* Pd$_{4}$AuCuSn$_{4}$ (Pm, monoclinic), uniaxial strain ε = +1.2% along [010]: HSE06 near-Fermi-level density of states (DOS, window half-width ≈ 0.2 eV) 0.260 states/eV per atom, E(ε) − E(0) 0.883 meV per atom, σ (uniaxial, tension positive) 1.279 GPa
* Sc$_{2}$Cu$_{2}$Al (P4/mbm, tetragonal), lattice parameters set to Sc$_{2}$Cu$_{2}$In values: r2SCAN (remark: doubtful) near-Fermi-level density of states (DOS, window half-width ≈ 0.2 eV) 0.716 states/eV per atom
* Ni3AuInBi (P-6m2): HSE06 near-Fermi-level density of states (DOS, window half-width ≈ 0.2 eV) 0.318 states/eV per atom
* B2 PtTi (Pm$\bar{3}$m, cubic), 16 GPa: HSE03 near-Fermi-level density of states (DOS, window half-width ≈ 0.2 eV) 0.946 states/eV per atom, Fermi-surface average of v$_{F}$ 5.280 10⁵ m/s
* hcp copper: HSE06 near-Fermi-level density of states (DOS, window half-width ≈ 0.2 eV) 0.237 states/eV per atom, Fermi-surface average of v$_{F}$ 13.52 10⁵ m/s
* Ba4Se3 (R-3m): optPBE-vdW near-Fermi-level density of states (DOS, window half-width ≈ 0.2 eV) 0.504 states/eV per atom
* LaZr$_{2}$Sn (Cmcm, orthorhombic): WC near-Fermi-level density of states (DOS, window half-width ≈ 0.2 eV) 1.165 states/eV per atom
* CaCoAgSi$_{2}$ (I$\bar{4}$m2, tetragonal): PBEsol near-Fermi-level density of states (DOS, window half-width ≈ 0.2 eV) 0.694 states/eV per atom, electron spin polarization in an energy window around E$_{F}$ -14.28 %, shear modulus (VRH average) 50.70 GPa, Young's modulus (Voigt–Reuss–Hill average) 131.0 GPa, elastic modulus C$_{11}$ 160.8 GPa, elastic modulus C$_{12}$ 60.78 GPa
* IrSn$_{2}$ (Fm$\bar{3}$m, cubic), (110) biaxial strain, ε = +1.5%: r2SCAN near-Fermi-level density of states (DOS, window half-width ≈ 0.2 eV) 0.407 states/eV per atom, Fermi-surface average of v$_{F}$ 7.743 10⁵ m/s, E(ε) − E(0) 3.665 meV per atom, average in-plane stress (tensile positive) 2.100 GPa
* HfPdAg (I4mm): WC near-Fermi-level density of states (DOS, window half-width ≈ 0.2 eV) 0.374 states/eV per atom, Fermi-surface average of v$_{F}$ 5.283 10⁵ m/s
* ordered Mo$_{0.375}$W$_{0.625}$ (Im$\bar{3}$m, cubic): r2SCAN+D3(BJ)-ATM near-Fermi-level density of states (DOS, window half-width ≈ 0.2 eV) 0.475 states/eV per atom
* LaFe$_{2}$Zn$_{2}$C (P4/mmm, tetragonal), lattice parameters set to LaRu$_{2}$Zn$_{2}$C values: optB88-vdW near-Fermi-level density of states (DOS, window half-width ≈ 0.2 eV) 0.968 states/eV per atom, electron spin polarization in an energy window around E$_{F}$ -53.53 %, largest atomic spin magnetic moment 1.942 μ_B
* V$_{5}$MnFe$_{4}$ (P4/mmm, tetragonal), (001) biaxial strain, ε = -1.5%: PBEsol+SOC near-Fermi-level density of states (DOS, window half-width ≈ 0.2 eV) 1.160 states/eV per atom, largest atomic spin magnetic moment 0.896 μ_B, magnitude of the largest atomic orbital magnetic moment 0.014 μ_B
* ordered BaCuP$_{0.5}$As$_{0.5}$ (P$\bar{6}$m2, hexagonal), (10$\bar{1}$0) biaxial strain, ε = -3%: PBEsol near-Fermi-level density of states (DOS, window half-width ≈ 0.2 eV) 0.133 states/eV per atom, E(ε) − E(0) 17.52 meV per atom, average in-plane stress (tensile positive) -4.145 GPa
* GdCoGe$_{3}$ (I4mm, tetragonal): HISS near-Fermi-level density of states (DOS, window half-width ≈ 0.2 eV) 0.223 states/eV per atom, electron spin polarization in an energy window around E$_{F}$ -3.41 %, largest atomic spin magnetic moment 7.099 μ_B
* TiMoCN (R3m, rhombohedral): TPSS near-Fermi-level density of states (DOS, window half-width ≈ 0.2 eV) 0.390 states/eV per atom, Fermi-surface average of v$_{F}$ 5.267 10⁵ m/s